At the r²SCAN+rVV10 level, Sn2SbTe4 (C2/m) shows a computed band gap Eg of 0.00 eV.
According to HSE06, Cu₂ThAs₂ (Pnma, orthorhombic) has a computed band gap Eg of 0.00 eV.
According to r²SCAN, RuNi₂La₄ (I4̄2d, tetragonal) has a computed band gap Eg of 0.00 eV.
According to HSE06, Ga₇Cu₈SbO₁₆ (P1, triclinic) has a computed band gap Eg of 1.76 eV.